First-principles data

At the PBEsol level, CdScRbBr6 in P312 shows a volume of 35.5 Å^3/atom.
At the LDA level, Pt2TaS3Se3 in P3m1 (-2.4% uniaxial strain along [1-100]) shows an electronic density of states near the Fermi level (within about 0.2 eV) of 0.249 states/eV per atom.